Computed values

1. low-density a-InGaZnO4 (ρ = 5.53 g/cm³), O atom (bonded to 2 In and 1 Zn at 1.97 to 2.07 Å), non-defective cell, melt-quench realization 8: HSE06 on r²SCAN geometries (remark: such values missed their lab check; a learned potential made the glass) nuclear quadrupole coupling constant C_Q of ¹⁷O 5.31 MHz
2. indium gallium oxide (amorphous, 1 In per 1 Ga), O atom (bonded to 2 In and 1 Ga; to 2 In and 2 Ga without the defect; 3.91 Å from the defect) at interstitial H (charge +1; as a hydroxyl; nearest metals In at 2.7 Å, In at 2.7 Å, Ga at 2.8 Å, In at 2.8 Å and In at 2.9 Å): r2SCAN (remark: such values missed their lab check; a learned potential made the glass; includes a lasting rearrangement of the glass) nuclear quadrupole coupling constant C_Q of ¹⁷O 4.92 MHz, EFG asymmetry parameter η 0.44
3. amorphous oxide with a metal composition of In:Ga:Zn = 2:1:2, O atom (bonded to 3 In; 3.25 Å from the defect) at an O vacancy holding one H (charge -1; as H on metal; the missing O was bonded to 3 In and 1 Ga; nearest metals Ga at 1.6 Å, In at 2.2 Å, In at 2.4 Å, In at 2.5 Å and Ga at 3.4 Å): HSE06 on r²SCAN geometries (remark: such values missed their lab check; a learned potential made the glass; the structure isn't a minimum in HSE06; it may ionize in a larger cell; metals trap two of the electrons, and in HSE06 such forms are almost never as stable as charge +1) nuclear quadrupole coupling constant C_Q of ¹⁷O 5.70 MHz
4. amorphous oxide with a metal composition of In:Ga:Zn = 1:1:4, O atom (bonded to 2 In and 1 Zn; 2.56 Å from the defect) at an O vacancy holding one H (charge -1; as H on metal; the missing O was bonded to 1 In, 1 Ga and 1 Zn; nearest metals Ga at 2.0 Å, In at 2.1 Å, Zn at 2.4 Å, In at 3.2 Å and Zn at 3.5 Å): LAK on r²SCAN geometries (remark: such values missed their lab check; a learned potential made the glass; it may ionize in a larger cell; metals trap two of the electrons, and in HSE06 such forms are almost never as stable as charge +1) nuclear quadrupole coupling constant C_Q of ¹⁷O 3.84 MHz
5. indium zinc oxide (amorphous, 5 In per 1 Zn), O atom (bonded to 3 In and 1 Zn; 2.79 Å from the defect) at an O vacancy (charge +2; the missing O was bonded to 3 In and 1 Zn; nearest metals Zn at 2.5 Å, In at 2.6 Å, In at 2.7 Å, In at 2.7 Å and In at 3.0 Å): LAK on r²SCAN geometries (remark: such values missed their lab check; a learned potential made the glass; the sign means little, as η is near 1) nuclear quadrupole coupling constant C_Q of ¹⁷O 1.13 MHz
6. amorphous form of In2O3, O atom (bonded to 3 In; 2.83 Å from the defect) at an O vacancy holding one H (charge -1; as H on metal; the missing O was bonded to 3 In; nearest metals In at 2.1 Å, In at 2.4 Å, In at 2.5 Å, In at 3.2 Å and In at 3.6 Å): r2SCAN (remark: such values missed their lab check; a learned potential made the glass; it may ionize in a larger cell; metals trap two of the electrons, and in HSE06 such forms are almost never as stable as charge +1; includes a lasting rearrangement of the glass) nuclear quadrupole coupling constant C_Q of ¹⁷O 4.25 MHz, EFG asymmetry parameter η 0.58
7. amorphous oxide with a metal composition of In:Ga:Zn = 1:1:2, O atom (bonded to 2 Ga; to 3 Ga without the defect; 1.70 Å from the defect) at interstitial H (charge -1; as a hydroxyl; nearest metals Zn at 2.3 Å, Zn at 2.4 Å, In at 2.5 Å, Ga at 2.6 Å and Ga at 2.8 Å): r2SCAN (remark: such values missed their lab check; a learned potential made the glass; it may ionize in a larger cell; metals trap two of the electrons, and in HSE06 such forms are almost never as stable as charge +1) nuclear quadrupole coupling constant C_Q of ¹⁷O -4.51 MHz, EFG asymmetry parameter η 0.49
8. indium zinc oxide (amorphous, 1 In per 2 Zn), O atom (bonded to 1 In and 3 Zn; 3.89 Å from the defect) at an O vacancy (charge +2; the missing O was bonded to 3 In and 2 Zn; nearest metals Zn at 2.2 Å, In at 2.4 Å, In at 2.4 Å, Zn at 2.4 Å and In at 2.6 Å): HSE06 on r²SCAN geometries (remark: such values missed their lab check; a learned potential made the glass) nuclear quadrupole coupling constant C_Q of ¹⁷O -3.16 MHz